Simulation summary

When dissociation of adsorbed HCOOH into adsorbed HCO and OH on Ir(211) with 1.6 ethylcyclopentadienyl (EtCp) per nm² already adsorbed (1.82 nm² cell) is calculated with r2SCAN+rVV10//rev-vdW-DF2 (remark: the same calculation in rev-vdW-DF2 missed its lab check on clean surfaces' barriers; the clean surface's cell may differ in width), the change in transition-state energy from the clean surface, with both energies relative to the gas is 0.04 eV. When Ca on Ga's site next to S on N's site in wurtzite GaN [P63mc] (net spin 1 μB at charge +1 and 0 μB at charge 0) is calculated with r2SCAN (remark: one charge would lose its carrier to a band), the mass-weighted lattice relaxation ΔQ between the +1 and 0 charge states is 1.13 amu^½ Å and the largest atomic displacement between the +1 and 0 charge states is 0.08 angstrom. When wurtzite-type GaN with beryllium substituted on 16.7% and titanium on 16.7% of the cation sites (stress-free, one quasi-random Ga32Be8Ti8N48 cell, uniform polarization reversal through the layered hexagonal structure) is calculated with r2SCAN+rVV10, the volume per cation at the transition state is 21.27 Å^3, the c/a ratio at the saddle point is 1.428 and the calculated bandgap (at the transition state) is 1.01 eV. When a Ga atom (neighbours O at 1.81, 1.84, 1.90 and 1.91 Å; nearest metal Ga at 2.80 Å; 4.74 Å from the defect) at an O vacancy with one H 4.1 Å away (charge 0; as H on metal; the missing O was bonded to 1 In and 2 Ga; the metals nearest to the vacant site are In at 1.7 Å, Ga at 2.3 Å, Zn at 2.3 Å, Zn at 3.8 Å and Ga at 3.8 Å) in amorphous InGaZnO4 of low density (4.75 g/cm³) is calculated with LAK on r2SCAN geometries (remark: a learned potential made the glass; this form is never the stable one in HSE06), the l = 0 component of the spin population in the atom's PAW augmentation sphere is 0.005 electrons, the p-projected spin density integrated over the atomic PAW sphere is 0.005 electrons and the atomic d spin population ρ$_{d}$ within the PAW radius is 0.001 electrons. When the reaction Ni(tmeda)Cl2* + Si* → Ni(tmeda)Cl* + SiCl* on Ni/Si-terminated NiSi(010) (axes b < a < c) (tmeda: tetramethylethylenediamine) is calculated with harmonic transition-state theory on RPBE//rev-vdW-DF2 (remark: may include a sideways shift of the top layer, which this method favours; only an estimate, as no saddle converged; further bonds break past the saddle), the log₁₀(k_−1/s⁻¹), reverse step, per site with θ = 1 for each reacting adsorbate, T = 300 °C is 4.1. When the reaction O-H* + Ta(NtBu)(NEt2)3 → O-Ta(NtBu)(NEt2)2* + HNEt2 (first ligand exchange) on α-Al$_{2}$O$_{3}$(0001), hydroxylated, 15.3 bridging OH groups/nm² (1.37 nm² cell) is calculated with r2SCAN+rVV10, the ZPE shift of the forward reaction barrier, from the adsorbed state is -0.04 eV, the ZPE correction to the apparent activation barrier, measured from the separated reactants is -0.04 eV, the zero-point energy correction to the adsorption energy before reaction is 0.00 eV and the ZPE contribution to the overall reaction energy, with reactants and products both at infinite separation is -0.02 eV. When Ir on Al's site in GaAl7N8 [Cm] (an ordered alloy, on the 4b site with 4 N neighbours at a mean 1.89 Å, with the pure elements as reservoirs) is calculated with HSE06 (remark: a hybrid suits this metal reservoir poorly; not checked against measurements), the ΔE$_{f}$(q = -2) with the Fermi energy at the VBM is 15.03 eV and the ΔE$_{f}$(q = -3) with the Fermi energy at the VBM is 19.96 eV. When a vacant O site with NH introduced, located close to where amorphous SiO$_{2}$ meets amorphous InGaZnO$_{4}$ in model 2 (5.7 Å into the amorphous SiO2 from interface 2) is calculated with HISS (remark: one site in one model; a lower state of another sort isn't counted; not checked against measurements), the energy released on binding a free NH radical with the Fermi level at the top of the amorphous InGaZnO$_{4}$ valence band is 1.06 eV and the energy required to remove the bound NH as a free radical with the electron chemical potential at mid-gap of amorphous InGaZnO$_{4}$ is 4.61 eV. We ran HSE06 on r2SCAN+rVV10 geometries on wurtzite-type GaN with lithium substituted on 2.08% and hafnium on 4.17% of the cation sites (stress-free, one quasi-random Ga45Hf2LiN48 cell) (remark: this method missed its lab check) and found that its calculated bandgap (counting any defect levels) is 2.81 eV. We ran r2SCAN on Hf on Y's site next to Si on Y's site in cubic Y2O3 [Ia-3] (in its lowest form at each charge) (remark: not checked against measurements) and found that its relaxation volume in charge state -1 with the Fermi level at the valence band maximum is -1.5 Å^3 and its relaxation volume at charge -1, Fermi level at the bottom of the conduction band is -5.9 Å^3. When the recoil ejection of HfF from the surface of rearranged form of amorphous HfO2 with F, then modified (O replaced by 2 F: 1.7 per nm²) (kick along the outward normal to the group HfF as a whole, which has 5 Hf-O and 2 Hf-F bonds to the surface and whose Hf lies 3.35 Å below the highest atom, 1.19 nm² cell at 0 K, one trajectory after a recoil of 18.64 eV, the departing fragment being the kicked atoms with any ligands that hung on them, less any that have broken away) is calculated with r2SCAN molecular dynamics (remark: may be off, as the trajectory didn't conserve energy well; a learned potential made the glass), the peak restoring force F$_{max}$ on the ejecting fragment is 6.72 eV/Å and the vertical rise of the escaping fragment at the force maximum is 0.93 angstrom. When a N-on-O substitution (NO) in corundum-type gallium oxide (charge +5, N relaxed off the site, like an interstitial beside a vacancy, no free-carrier scattering, averaged over directions) is calculated with PBEsol (partly with r2SCAN force constants) + T-matrix and Boltzmann transport (remark: the same calculation in r2SCAN missed its lab check on dopants that give free carriers; the defect's scattering is probably a little low), the κ$_{L}$ at 300 K with 1 × 10¹⁷ defects/cm³ is 15.2 W/(m·K), the κ$_{lat}$(300 K) at a defect concentration of 1×10¹⁸ cm⁻³ is 15.1 W/(m·K), the phononic thermal conductivity at 300 K with 1 × 10¹⁹ defects per cubic centimetre is 14.1 W/(m·K), the κ$_{latt}$(300 K) at a defect concentration of 1×10²⁰ cm⁻³ is 9.71 W/(m·K) and the lattice thermal conductivity at 300 K for a defect concentration of 1 × 10²¹ cm⁻³ is 4.49 W/(m·K). We ran r2SCAN on an In atom (bonded to 5 O; 3.84 Å from the defect) at an O vacancy (charge +2; the missing O was bonded to 1 In and 2 Ga; nearest metals Ga at 1.8 Å, Ga at 2.3 Å, In at 2.5 Å, In at 3.1 Å and In at 3.4 Å) in amorphous indium gallium oxide with an atomic In:Ga ratio of 1:1 (remark: such values missed their lab check, which had only other elements; a learned potential made the glass) and found that its QCC C_Q for In-115 is 413 MHz and its EFG asymmetry parameter η is 0.12. When Rh [Fm-3m] (in uniaxial strain normal to (110), lateral lattice held) is calculated with r2SCAN (remark: run without spin, though a magnetic state lies lower at the highest stress; past the first instability in r2SCAN), the relative change in volume ΔV/V$_{0}$ under 48% tensile strain is 48.0 %, the relative change in volume ΔV/V$_{0}$ under 51% tensile strain is 51.0 %, the relative change in volume ΔV/V$_{0}$ under 54% tensile strain is 54.0 % and the relative change in volume ΔV/V$_{0}$ under 57% tensile strain is 57.0 %. We ran r2SCAN on a defect pair of N in an interstitial position and an Al vacancy (N$_{\mathrm{i}}$–V$_{\mathrm{Al}}$) in Al$_{3}$Hf [I4/mmm, no. 139] (vacancy on the 4d Al site, in a hole beside the vacant site, D022 structure) and found that its relaxation volume in a 256-site supercell is 4.4 Å^3, its minimum interatomic distance between the defect atom and Al is 1.97 angstrom, its distance from the N defect atom to the center of the vacant site is 2.40 angstrom and its Bader charge of the N defect atom is -2.38 e. We ran optB88-vdW//rev-vdW-DF2 on MoCl$_{4}$* → MoCl$_{3}$* + Cl* on Mo(321) already carrying 12.6 × 10¹⁴ NH/cm² (1.11 nm² cell) (remark: the same calculation in rev-vdW-DF2 missed its lab check on clean surfaces' barriers) and found that its change in transition-state energy from the clean surface, with both energies relative to the gas is 2.07 eV.